{"formula": "(301)-oriented NaRh4As12 surface", "sg": "No. 204", "xc": "r2SCAN+rVV10", "surface energy [J/m2]": 1.28}
{"formula": "CoP2", "sg": "P21/c", "xc": "r2SCAN", "formation energy [eV/atom]": -0.52}